carbon–calcium neutral-atom pair in isolation, lowest electronic state found, relative to the separated-atom limit; scalar-relativistic LDA (remark: not checked against measurements); interaction energy (1.4 Å apart): 1.206 eV; interaction energy (1.5 Å apart): -0.062 eV; interaction energy (1.6 Å apart): -0.864 eV; interaction energy (1.8 Å apart): -2.060 eV; interaction energy (2 Å apart): -2.721 eV
amorphous In-Ga-Zn oxide (In:Ga:Zn = 1:3:2), Zn atom (neighbours O at 1.99, 1.99, 1.99 and 2.01 Å; nearest metal Zn at 2.86 Å; 3.8 Å from the defect) at an O vacancy (charge +1; the missing O was bonded to 2 Ga and 1 Zn; nearest metals Ga at 1.6 Å, Ga at 1.9 Å, Zn at 2.1 Å, Zn at 3.8 Å and Ga at 3.8 Å); HSE06 on r2SCAN geometries (remark: not checked against measurements; a learned potential made the glass; the isotropic part lacks core polarization; this form is never the stable one in HSE06); isotropic ⁶⁷Zn hyperfine coupling: 16.0 MHz; principal ⁶⁷Zn hyperfine value (smallest in size): 14.8 MHz; principal ⁶⁷Zn hyperfine value (middle in size): 15.1 MHz; principal ⁶⁷Zn hyperfine value (largest in size): 18.2 MHz
the reactant complex of the gas-phase oxidative addition Ru(chd)(CO)2 + NH3 → RuH(NH2)(chd)(CO)2, singlet; chd: 1,3-cyclohexadiene; PBE0-D3(BJ)//ωB97X-D3(BJ) (remark: not checked against measurements); enthalpy at 298 K relative to the separated reactants: -96.1 kJ/mol
H-terminated Si(110) (apart from the reaction site), band of the Si-Si stretch of SiH3 bonded to Si (mixed with the motion of the slab's own bonds; one mode per cell) at the reacting site after the step SiH4(g) → SiH3* + H* (at two bonded surface atoms (bare Si and bare Si)), slab model with a cell area of 1.3 nm²; r2SCAN+rVV10 (remark: the product may have lower forms); mean length of the stretching bonds: 2.354 Å; Cartesian force constant between the bond's two atoms (along the bond): 8.4 eV/Å²
gas-phase dissociative electron attachment e⁻ + Zr(OiPr)4 → Zr(OiPr)3⁻ + OiPr; r2SCAN-D4//ωB97X-D3(BJ) (remark: not checked against measurements); thermochemical threshold energy at 0 K: 4.52 eV
gas-phase dissociative ionization e⁻ + nPrSH → C2H5 + CH2SH⁺ + 2 e⁻, parent molecule: 1-propanethiol; ωB97M-V//ωB97X-D3(BJ) (remark: not checked against measurements); thermochemical threshold energy at 0 K: 10.99 eV
rhombohedral LaAlO₃, H at an interstitial site (Hᵢ), charge +1, atom: O with 1 H at 0.98 Å, 2 Al at 1.97 to 2.07 Å and 4 La at 2.56 to 3.01 Å, 1.0 Å from the defect; HSE06 ΔSCF on r2SCAN geometries (remark: such values missed their lab check); core-level O 1s binding-energy shift (relative to the perfect crystal): 2.48 eV
amorphous InGaZnO4 of low density (5.53 g/cm³), O atom (neighbours Ga at 1.85 Å (which has 4 O), Zn at 2.00 Å (4 O), In at 2.06 Å (4 O); 2.88 Å from the defect) at interstitial H (charge -1; as H on metal; nearest metals Zn at 1.7 Å, In at 1.9 Å, Ga at 3.1 Å, Ga at 3.4 Å and Zn at 3.4 Å); HSE06 on r2SCAN geometries (remark: such values missed their lab check; a learned potential made the glass; usually not the lowest form at this charge); quadrupole coupling C_Q of ¹⁷O: 4.80 MHz; field-gradient asymmetry η: 0.48